First-principles data

With r²SCAN+rVV10, we obtain for a Pca2_1 ZrO2 (001) slab in vacuum (6 cation layers) (polar axis along c, under -1.5% biaxial strain, 1 OH⁻ adsorbed on the positive surface and 1 H⁺ on the negative surface per 26 Å² cell) (remark: not checked against measurements; sensitive to the arrangement of H; the k-mesh can miss a band edge) a surface ionization energy at the positive end of the polarization of 6.18 eV, an ionization energy of the negative polar surface of 6.64 eV, an electron affinity (EA) on the face with positive polarisation charge of 2.85 eV, an electron affinity of the negative polar surface of 3.32 eV and a theoretical band gap Eg (counting any surface states) of 3.32 eV.

With r²SCAN+rVV10, we obtain for a free-standing (101) film of 6 cation layers cut from polar orthorhombic (Pca21) HfO2 (polar axis c, with 1 × (OH⁻ added on the positive face and H⁺ added on the negative face) per 36 Å² cell) (remark: not checked against measurements; sensitive to the arrangement of H; the k-mesh can miss a band edge) a surface ionization energy at the positive end of the polarization of 6.21 eV, an ionization energy of the negative polar surface of 6.09 eV, an electron affinity (EA) on the face with positive polarisation charge of 1.79 eV, an electron affinity of the negative polar surface of 1.67 eV and a theoretical band gap Eg (counting any surface states) of 4.42 eV.

Calculations on an isolated slab with 4 metal-atom layers built from bulk non-polar Pbcn Hf0.5Zr0.5O2 in the (100) orientation (hkl relative to a 4.9 Å × 5.7 Å × 5.2 Å cell, alternating Hf and Zr cation planes, unpassivated) with HSE06 on r²SCAN+rVV10 geometries (remark: not checked against measurements; the k-mesh can miss a band edge) yield an IP (average of both sides) of 8.31 eV, an electron affinity referenced to the mean vacuum level of the two surfaces of 2.81 eV and a theoretical band gap Eg (counting any surface states) of 5.50 eV.

With r²SCAN+rVV10, we obtain for an isolated slab of 4 cation layers cleaved from bulk rutile TiO2 (P42/mnm) along the (110) plane (+2% in-plane biaxial strain, unpassivated) (remark: the same calculation in HSE06 missed its lab check; the k-mesh can miss a band edge) an ionisation energy from the bulk band edge (mean of both faces) of 7.21 eV.

With one-shot HSE06 on r²SCAN+rVV10 orbitals and geometries, we obtain for an M-phase (P21/c) Hf0.5Zr0.5O2 (-111) film with 6 layers of metal ions and vacuum on both sides (Hf and Zr in alternate planes, bare, doped with 1 Ge for Hf per 44 Å² cell, dopants in the second cation layer) (remark: not checked against measurements; the k-mesh can miss a band edge) an IP (surface near the dopants) of 7.49 eV, an ionization energy (IE) on the side opposite the dopants of 7.59 eV, an electron affinity (EA) at the face closest to the dopants of 2.39 eV, an electron affinity of the far surface of 2.48 eV and a theoretical band gap Eg (counting any surface states) of 5.10 eV.